As measured, Sb2S3 (orthorhombic, Pnma) has a band gap of 1.7 eV (300 K). According to r²SCAN, Sb2S3 in P-1 has a r2SCAN gap without SOC of 1.97 eV.